Within DFT-PBEsol, barium aluminosilicate (BaAl2Si2O8) (space group P4222, tetragonal) is found to have a theoretical VBM–CBM gap of 4.5 eV.

Within DFT-r2SCAN, NaB4N4H (space group P21/c, monoclinic) is found to have a theoretical VBM–CBM gap of 3.7 eV.